First-principles data

[MACE-MPA-0 (machine-learned potential)] Hf2Zr2C3N (space group R3m), neutral C-on-N antisite, 32-atom cell, from the pure elements: E_form = 1.77 eV
[r2SCAN] VTiHf2O8 (space group Pm, #6), neutral O vacancy defect (site 1 of 8), 24-atom supercell, referenced to the pure elements (remark: doubtful: it includes the strain energy of another functional's geometry): E_form = 5.93 eV